Computed values

| compound | symmetry | system | theory | remark | result |
|---|---|---|---|---|---|
| the reactant complex of the gas-phase oxidative addition PtCl2(CO) + Cl2 → PtCl4(CO) | - | singlet | ωB97M-V//ωB97X-D3(BJ) | not checked against measurements | relative enthalpy at 298 K (vs. separated reactants) -75.5 kJ mol⁻¹ |
| cleavage of Si<sub>2</sub>Cl<sub>6</sub>* to 2 SiCl<sub>3</sub>* on Si-terminated Mo<sub>3</sub>Si(110) at 3.0 CO nm⁻² precoverage | - | lateral cell area: 1.35 nm² | optB88-vdW//rev-vdW-DF2 | the same calculation in rev-vdW-DF2 missed its lab check on clean surfaces' barriers; DFT didn't follow the whole path; it binds differently on the clean surface; the clean surface's value is doubtful | change in transition-state energy from the clean surface, with both energies relative to the gas 0.23 eV |
| m-zirconium oxide | - | La-on-Zr substitution paired with an O monovacancy, charge -2, spin 1/2, on the O site with 3 Zr at a mean 2.09 Å, about C1 symmetry, nucleus: Zr with 6 O at 2.05 to 2.35 Å, 3.31 Å from the atom with the most spin | HSE06 | hardly checked against measurements for such a metal; much of the isotropic part may be the PAW potential's error; the isotropic part is numerically unsure by about 3 MHz; the orbital term is left out, and may be large; the isotropic part lacks core polarization | ⁹¹Zr principal hyperfine coupling constant of smallest magnitude 5.90 MHz; ⁹¹Zr principal hyperfine coupling constant of intermediate magnitude 8.59 MHz; ⁹¹Zr principal hyperfine coupling constant of largest magnitude 16.6 MHz |
| amorphous oxide with a metal composition of In:Ga:Zn = 1:3:6 | - | O atom (bonded to 2 Ga and 1 Zn at 1.82 to 1.95 Å), quenched structure 6, no defects | r2SCAN | such values missed their lab check; a learned potential made the glass | C_Q(¹⁷O) 4.03 MHz; EFG tensor asymmetry 0.40 |
| decomposition of surface-bound SiH<sub>3</sub>N(CH<sub>3</sub>)<sub>2</sub> to surface-bound SiH<sub>2</sub>N(CH<sub>3</sub>)<sub>2</sub> and H on Si-terminated IrSi(011) (b < a < c) bearing an Cl precoverage of 7.6 per nm² | - | lateral cell area: 1.57 nm² | harmonic transition-state theory on RPBE//rev-vdW-DF2 | the layer rearranges into a higher form than its reference, and a lower one may exist; any barrier to entering the layer is left out; may be too fast, as any rise to the separated fragments isn't counted | common logarithm of the reaction probability per surface collision from the gas phase at 300 °C, layer blocking not included -26.6 |
| reaction Rh(acac)3* → Rh(CH<sub>3</sub>C(O)CHC(CH<sub>2</sub>)O)(acac)2* + H* on Rh(211) predosed with 11.2 B per nm² | - | 1.78 nm² cell, acac: acetylacetonate | rev-vdW-DF2 | - | C-H bond length in the transition state (breaking bond) 1.79 Å; modulus of the imaginary harmonic frequency of the transition structure on a rigid slab 289 cm^-1; transition-state net Bader charge of the adsorbate -0.85 e; zero-point energy contribution to the forward activation barrier -0.16 eV |
| In<sub>2</sub>O<sub>3</sub> in the amorphous phase | - | In atom (bonded to 5 O; to 4 O without the defect; 2.64 Å from the defect) at interstitial H (charge +1; as a hydroxyl; nearest metals In at 2.6 Å, In at 2.7 Å, In at 3.1 Å, In at 3.3 Å and In at 3.4 Å) | r2SCAN | not checked against measurements; a learned potential made the glass; includes a lasting rearrangement of the glass; without the cell's charged background, about 0.2 eV higher per unit of positive charge; with the core hole its sign may differ | initial-state contribution to the In 1s binding energy shift from the average over In atoms in the defect-free film 0.15 eV; initial-state ΔBE(In 1s) vs. the same atom without the defect 0.09 eV |
| Ge dangling bond (backed by two Ge and one Si) with added SH near the interface of SiO2 on relaxed Si0.25Ge0.75(001) | - | depth in Si<sub>0.25</sub>Ge<sub>0.75</sub> = 0.5 Å, relative to interface 2 | HISS | one site in one model; one charge is only metastable; a lower structure may be missing; the passivant also bonds to other atoms; its depth differs with its charge; the same calculation in HSE06 missed its lab check | (+2/0) charge transition level above the VBM of Si<sub>0.25</sub>Ge<sub>0.75</sub> -0.54 eV |
| grain boundary diffusion of C in bcc W along the Σ5(210)[001] symmetric tilt boundary | - | - | PBEsol | the same calculation in r2SCAN missed its lab check; may depend on the cell's width | E<sub>a</sub> along [001], with any defect formation energy included 1.13 eV; activation energy in the easiest direction minus the bulk value -0.43 eV; segregation-corrected activation energy difference, Q<sub>gb</sub> + E<sub>seg</sub> − Q<sub>bulk</sub> (easiest direction) -3.19 eV |
| CCHCHCHCO* dissociation into CHCHCHC* and CO* on Pt(111) | - | - | RPBE//rev-vdW-DF2 | - | intrinsic activation energy of the surface step, from the adsorbed reactant 0.33 eV |
| monoclinic hafnium dioxide | - | Re-on-Hf substitution | DD-RSH-CAM | spin-orbit coupling matters here, and is left out; less sure for a partly filled d or f shell | trap level E<sub>t</sub> − E<sub>v</sub> (-1/-4) 5.88 eV; trap depth E<sub>c</sub> − E<sub>t</sub> (-1/-4) 0.97 eV |
| the aqueous cleavage of the Si-Si bond of Si(SiH3)F2-SiH3 (a cluster model of silicon) by water | - | 6 further explicit waters, in pure water, associative path | LC-ωPBE-D3(BJ)/SMD//B3LYP-D4 | this method missed its lab check; in ωB97M-V/SMD it lies below a neighboring minimum, so is no barrier from that side | free energy of the third transition state (2 hydrogen transfers) relative to the isolated reactants at 25 °C 74.0 kJ mol⁻¹ |
| 2H-aluminium nitride | - | Ti-on-Al substitution paired with a Zr-on-Al substitution, charge 0, spin 1, about Cs symmetry, nucleus: N with 3 Al at 1.88 to 1.92 Å, 1 Ti at 2.04 Å and 1 Zr at 2.70 Å, 2.04 Å from the atom with the most spin | HSE06 | the ground state is unsure | ¹⁴N principal hyperfine coupling constant (smallest in magnitude) -1.18 MHz; principal component of A(¹⁴N) with the second-largest magnitude -2.08 MHz; largest-magnitude principal value of the ¹⁴N hyperfine tensor -3.44 MHz; core polarisation term of the ¹⁴N isotropic HFCC -0.10 MHz |
| a-InGaZnO<sub>4</sub> surface at a coverage of 6.9 OH/nm² | - | band of the Si-H stretch of SiH3 bonded to O (the 3rd highest in wavenumber of 3 such; one mode per cell) at the reacting site after the step O-H* + SiH3(NiPr2) → O-SiH3* + HNiPr2, A<sub>cell</sub> = 1.2 nm² | PBEsol | such values missed their lab check in r2SCAN+rVV10; one small patch, and a learned potential made the glass; the product may have lower forms | vibrational frequency in the harmonic approximation 2039 cm^-1 |
| the aqueous cleavage of the Si-H bond of Si(SiH3)3-H (a cluster model of silicon) by water | - | no further explicit waters, etchant at 1 mol/L, direct path with no adduct | DLPNO-CCSD(T)/CBS//B3LYP-D4 plus ωB97M-V/SMD solvation | this method missed its lab check | Gibbs free energy barrier at 25 °C (largest rise from the reactants or any preceding minimum) 203.4 kJ mol⁻¹; decadic logarithm of the Eyring–Polanyi rate per bond in s⁻¹ at 25 °C in neat water -22.8 |
| molybdenum | #229 | interstitial nitrogen atom paired with a substitutional sulfur atom on the molybdenum site, 108-atom host supercell | RPBE on rescaled r2SCAN geometries | not checked against measurements; the interaction reaches far, so further shells and periodic images may matter; only an order of magnitude, with no vibrational entropy | common logarithm of the equilibrium pair formation constant at 100 °C (pairs over the product of unbound solutes, each normalised per host atom, at infinite dilution) 13.0; common logarithm of the equilibrium pair formation constant at 400 °C (pairs over the product of unbound solutes, each normalised per host atom, at infinite dilution) 7.0 |